We ran B3LYP-D4/C-PCM on the second transition state in the aqueous oxidation of the Si-Sb bond of SiH2(OH)-SbH2 (a cluster model of antimony-doped silicon) by H2O2 (3 further explicit waters, etchant at 1 mol/L, multistep oxidation; at this point: Si-Sb breaks) and found that its d(Si–Sb) for the bond to the leaving group is 3.536 Å and its magnitude of the imaginary wavenumber is 48 1/cm.